DFT results

a Se vacancy with added 2 H near the interface of amorphous HfO2 on monolayer WSe2 (interface 1, 1.6 Å deep in the monolayer WSe2) was studied in HSE06+D3(BJ) (remark: one site in one model; one charge is only metastable; this method missed its lab check), where its thermodynamic charge transition level ε(-1/-2) relative to the valence band maximum of monolayer WSe2 equals 1.76 eV, its thermodynamic charge transition level ε(-2/-3) relative to the valence band maximum of monolayer WSe2 equals 1.81 eV and its thermodynamic charge transition level ε(-3/-4) relative to the valence band maximum of monolayer WSe2 equals 2.27 eV.